DFT results

Q: What does r2SCAN meta-GGA give for HgBa<sub>2</sub>TeO<sub>6</sub> [Fm-3m]?
A: The incompressibility is 121 GPa.

Task: estimate the HSE06 hybrid DFT result for WCrFe<sub>2</sub>N<sub>4</sub> [Cmcm].
Answer: theoretical bandgap 0.00 eV

Task: estimate the HSE06 hybrid DFT result for barium iodide (BaI<sub>2</sub>) [Pa-3].
Answer: ΔE<sub>f</sub> -1.99 eV/atom
Experimentally, BaI2 (Pnma) has a formation enthalpy of -140 kcal/mol.

Task: estimate the r2SCAN+rVV10 result for CuSiSe [P-3m1].
Answer: ΔE<sub>f</sub> -0.10 eV/atom